DFT results

We ran r2SCAN on Cs2K2Mg4SbAs3 [I4mm] and found that its transverse wave speed cT in a polycrystalline solid is 1.955 km/s and its Debye temperature (elastic) is 205.6 K.
We ran PET-MAD-S 1.6 (machine-learned potential) on Mg3RhGa2 [Immm] (remark: doubtful: it relaxed to a cell whose proportions differ from the given one's by over 8%; without LO-TO splitting) and found that its highest Γ-point phonon frequency is 301 cm^-1.
We ran r2SCAN on Cs2Sb [Pnma] and found that its computed largest gap near EF is 0.555 eV and its computed gap between the highest occupied and lowest unoccupied levels is 0.555 eV.
We ran PBEsol on the (10-10) surface of Ag3ZnAl6 [P-3m1] (film thickness 7.6 Å) and found that its surface formation energy is 0.9 J m-2.
When the (11-20) surface of Co2AgAl4 [R3m] (film thickness 5.6 Å) is calculated with r2SCAN (remark: doubtful), the work function is 4.2 eV.
We ran r2SCAN on BeCdSn2P4 [I-4] and found that its bulk elastic modulus is 72 GPa.
We ran HSE06 on the (11-20) surface of Mg6Ir2Ag [P-3m1] (4.5 Å film) and found that its work function is 3.4 eV.
We ran r2SCAN on a neutral chlorine-site vacancy in B3 LiCl (in the chlorine-rich limit, using a cell of 54 atoms) and found that its defect formation energy is 5.1 eV.
When an isolated sheet of W2SeTe3 is calculated with r2SCAN (remark: doubtful), the work function is 4.5 eV.
When tungsten at the molybdenum position in VMo2S4 [P-1] (substituted fraction x = 1/8) is calculated with r2SCAN (remark: doubtful: it includes the strain energy of another functional's geometry), the ΔE_sub is 0.2 eV.
When a neutral indium-site vacancy in Mg7In [C2/m] (in the indium-rich limit, using a cell of 32 atoms) is calculated with PBEsol, the defect formation energy is 1.4 eV.
We ran LDA on the (100) surface of NiAu2In [I4/mmm] (film thickness 4.0 Å) (remark: doubtful: it includes the strain energy of another functional's geometry) and found that its surface formation energy is 1.4 J m-2.
When MgHgGePbP4 [I-4] is calculated with HSE06, the computed energy gap is 0.9 eV.
When a neutral Ga-on-Pd antisite in PdNi3Ga3Al [R3] (32-atom cell) is calculated with PBEsol, the near-Fermi-level density of states (DOS, window half-width ≈ 0.4 eV) is 0.240 states/eV per atom.
When LaYRu2Pb2Si2 [P-1] is calculated with r2SCAN, the near-Fermi-level density of states (DOS, window half-width ≈ 0.4 eV) is 0.397 states/eV per atom and the ΔH_mix relative to LaRuPbSi (P21/m) and YRuPbSi (P21/m) is 8.278 meV atom⁻¹.
When Ag6Au [Fmmm] is calculated with BEEF-vdW, the computed energy gap is 0.0 eV.
We ran vdW-DF2 on indium at the iron position in LiLa2FeO6 [R-3] (substituted fraction x = 1/4) (remark: not the ground state) and found that its computed largest gap near EF is 0.619 eV and its computed gap between the highest occupied and lowest unoccupied levels is 0.023 eV.
We ran PBEsol on Mn2Ni12InGa [I4/mmm] and found that its near-Fermi-level density of states (DOS, window half-width ≈ 0.4 eV) is 1.124 states/eV per atom, its DOS spin polarization near EF is 3.44 %, its largest atomic spin magnetic moment is 3.015 Bohr magnetons and its ΔH_mix relative to MnNi6Ga (P4/mmm) and MnNi6In (P4/mmm) is 7.880 meV atom⁻¹.
When CuSiO3 [Pmma] is calculated with PBEsol+DMFT (remark: not the ground state), the maximum long-time d-shell magnetic moment in the paramagnetic phase is 0.856 Bohr magnetons and the maximum equal-time d-shell moment is 0.937 Bohr magnetons.
When Sc2RuIr [Fm-3m] is calculated with r2SCAN+SOC, the cell volume per atom is 16 Å³/atom.
When a neutral bromine-site vacancy (4-fold site) in Na2SnBr4 [Cmmm] (supercell of 28 atoms) is calculated with optB86b-vdW, the total magnetization of the cell is 1 Bohr magnetons and the largest atomic spin magnetic moment is 0.224 Bohr magnetons.
We ran HSE06 on cadmium at the zinc position (site 1 of 3) in 6H-ZnS (substituted fraction x = 1/24) and found that its computed largest gap near EF is 3.222 eV and its computed gap between the highest occupied and lowest unoccupied levels is 3.222 eV. Experimentally, undoped ZnS (6H, P63mc) has a band gap of 3.84 eV.
When La2CoMnO6 [R-3] is calculated with PBEsol, the cell volume per atom is 11 Å³/atom.
We ran r2SCAN on alpha-CuInSe2 and found that its ΔHf is -0.6 eV atom⁻¹. Experimentally, it has a formation enthalpy of -200 kJ/mol.